DFT results

crystal, symmetry, case, expt., method, remark, work function [eV]
γ-TiCu, P4/nmm, "(101) surface, 11.1 Å film", -, DFT (PBEsol), -, 4.4
AuCu2, P-3m1, "(11-20) surface, 4.1 Å film", -, DFT (LDA), -, 5.0
HfS2, -, "I substituting for S in a sheet, 1 in 24", -, DFT (PBE), doubtful, 5.0
RhPt, P4/mmm, "(110) surface, 5.8 Å film", -, DFT (PBEsol), -, 5.5
PtSe2, -, "Bi_Pt center in a sheet, Bi doping level: 8.33%", -, DFT (PBEsol), -, 5.0
InTe, -, "I_Te center in a sheet, I doping level: 25%", -, DFT (r2SCAN), doubtful, 4.1
ScAu2In, -, "(110) film, ~7 Å thick, outermost Au replaced by Ag", -, DFT (LDA), -, 4.5
CoFe, Imma, "(0 0 1)-oriented surface, 12.1 Å thick film", -, DFT (PBE), -, 4.9
NiSi2, Fm-3m, "(110) surface, 3.8 Å film", NiSi2 (Fm-3m): work function = 5.03 eV, DFT (r2SCAN), -, 4.5
TiAl, C2/m, "(0 0 1)-oriented surface, 17.3 Å thick film", -, optB86b-vdW, -, 4.0
TaNb3C4, R-3m, "(11-20) surface, 4.7 Å film", -, DFT (r2SCAN), -, 4.0
In, Im-3m, "(0 0 1)-oriented surface, 9.5 Å thick film", In (I4/mmm): work function = 4.1 eV, revPBE, -, 3.7